Computed values

A neutral silver-on-zirconium antisite (AgZr) in monoclinic CsRbAg2ZrTe4 in #3 (36-atom cell, chemical potentials of the pure elements) was studied in HSE06 (remark: doubtful: it includes the strain energy of another functional's geometry), where its defect formation enthalpy ΔH_f equals 5.3 eV.
A neutral tellurium-on-lead antisite (TePb) (next to 1 S, 3 Se and 2 Te) in monoclinic Pb4SSe2Te in #10 (32-atom cell, chemical potentials of the pure elements) was studied in HSE06 (remark: doubtful: it includes the strain energy of another functional's geometry), where its defect formation enthalpy ΔH_f equals 1.8 eV.